Simulation summary

* interstitial H2 molecule in amorphous In-Ga-Zn oxide (In:Ga:Zn = 4:1:1): HSE (remark: a learned potential made the glass; not checked against measurements) std. dev. among sites neighboring voids of the lowest single-hop activation barrier from H2 to one metal-coordinated H plus a hydroxyl (charge 0) 0.21 eV, SD of the minimum one-step H2 hopping barrier across sites bordering voids (charge state 0) 0.59 eV
* an interstitial H2 molecule in amorphous In-Zn oxide (In:Zn = 1:5): HSE06 (relaxed in HSE06) (remark: a learned potential made the glass; not checked against measurements) std. dev. among sites neighboring voids of the lowest single-hop activation barrier from H2 to one metal-coordinated H plus a hydroxyl (charge 0) 0.22 eV, SD of the minimum one-step H2 hopping barrier across sites bordering voids (charge state 0) 0.15 eV
* interstitial H2 molecule in amorphous In-Ga-Zn oxide (In:Ga:Zn = 1:1:2): HSE06 (relaxed in HSE06) (remark: a learned potential made the glass; not checked against measurements) std. dev. among sites neighboring voids of the lowest single-hop activation barrier from H2 to one metal-coordinated H plus a hydroxyl (charge 0) 0.08 eV, SD of the minimum one-step H2 hopping barrier across sites bordering voids (charge state 0) 0.43 eV
* molecular H2 at an interstitial site in a-In-Ga-O (In:Ga atomic ratio 1:2): HSE06 (relaxed in HSE06) (remark: a learned potential made the glass; not checked against measurements) std. dev. among sites neighboring voids of the lowest single-hop activation barrier from H2 to one metal-coordinated H plus a hydroxyl (charge 0) 0.19 eV, SD of the minimum one-step H2 hopping barrier across sites bordering voids (charge state 0) 0.54 eV
* interstitial H2 in a-InGaZnO4 (cooling rate 270 K/ps): HSE (remark: a learned potential made the glass; not checked against measurements) SD of the minimum one-step H2 hopping barrier across sites bordering voids (charge state 0) 0.49 eV, std. dev. among sites neighboring voids of the lowest single-hop activation barrier from H2 to one metal-coordinated H plus a hydroxyl (charge 0) 0.15 eV
* molecular H2 at an interstitial site in a-In-Ga-O (In:Ga atomic ratio 2:1): HSE (remark: a learned potential made the glass; not checked against measurements) std. dev. among sites neighboring voids of the lowest single-hop activation barrier from H2 to one metal-coordinated H plus a hydroxyl (charge 0) 0.25 eV, SD of the minimum one-step H2 hopping barrier across sites bordering voids (charge state 0) 0.37 eV
* molecular H2 at an interstitial site in a-In-Zn-O (In:Zn atomic ratio 5:1): DD-PBE0 (remark: a learned potential made the glass; not checked against measurements) std. dev. among sites neighboring voids of the lowest single-hop activation barrier from H2 to one metal-coordinated H plus a hydroxyl (charge 0) 0.24 eV, SD of the minimum one-step H2 hopping barrier across sites bordering voids (charge state 0) 0.48 eV
* interstitial H2 molecule in amorphous In-Ga-Zn oxide (In:Ga:Zn = 1:3:6): HSE (remark: a learned potential made the glass; not checked against measurements) std. dev. among sites neighboring voids of the lowest single-hop activation barrier from H2 to one metal-coordinated H plus a hydroxyl (charge 0) 0.29 eV, SD of the minimum one-step H2 hopping barrier across sites bordering voids (charge state 0) 0.37 eV
* an interstitial H2 molecule in amorphous In-Ga oxide (In:Ga = 1:1): HSE06 (relaxed in HSE06) (remark: a learned potential made the glass; not checked against measurements) std. dev. among sites neighboring voids of the lowest single-hop activation barrier from H2 to one metal-coordinated H plus a hydroxyl (charge 0) 0.11 eV, SD of the minimum one-step H2 hopping barrier across sites bordering voids (charge state 0) 0.39 eV
* an interstitial H2 molecule in amorphous Ga2O3: HISS (remark: a learned potential made the glass; not checked against measurements) std. dev. among sites neighboring voids of the lowest single-hop activation barrier from H2 to one metal-coordinated H plus a hydroxyl (charge 0) 0.36 eV, SD of the minimum one-step H2 hopping barrier across sites bordering voids (charge state 0) 0.21 eV